Calculated properties

1. Zr5NiSb3 (#193), Zn_Ni, on 1 of 4 sublattice sites: r2SCAN substitution energy -0.15 eV
2. In3Ga5TeSe7 (#156), Al_Ga (site 3 of 5), on 1 of 15 sublattice sites: LDA (remark: doubtful: it includes the strain energy of another functional's geometry) substitution energy -0.37 eV
3. NiAs-type titanium monoselenide (#194), Ni_Ti, on 1 of 18 sublattice sites: PBEsol substitution energy 2.27 eV
4. HfCoSi (Pnma), Nb substituting for Hf, 1 in 8: HSE06 (remark: doubtful: it includes the strain energy of another functional's geometry) substitution energy 0.20 eV
5. B2 PdIn, Y_In, on 1 of 16 sublattice sites: HSE06 substitution energy -1.07 eV
6. FeSi2 (Cmce), Cr substituting for Fe (site 2 of 2), 1 in 8: vdW-DF2 substitution energy 1.26 eV
7. Mn5Si3-type pentaniobium trisilicide, Sb_Nb (8-fold site), on 1 of 20 sublattice sites: PBEsol substitution energy 3.31 eV
8. α-TiAu, Zn_Ti, on 1 of 16 sublattice sites: HSE06 substitution energy 1.22 eV
9. Ag2HPO4 (silver hydrogen phosphate) (#151), Pt_Ag (5-fold site), on 1 of 6 sublattice sites: r2SCAN substitution energy 1.71 eV
10. TiNbMoAl (P4mm), Si substituting for Al, 1 in 8: PET-OMAD-S (machine-learned potential) substitution energy -0.56 eV
11. Cd3SSe2 (#157), As_Se (site 2 of 2), on 1 of 12 sublattice sites: r2SCAN substitution energy 2.37 eV
12. Hf3Zr2C2N3 (Cm), Cl substituting for C (next to 3 Hf and 3 Zr), 1 in 6: HSE06 (remark: doubtful: it includes the strain energy of another functional's geometry) substitution energy 2.17 eV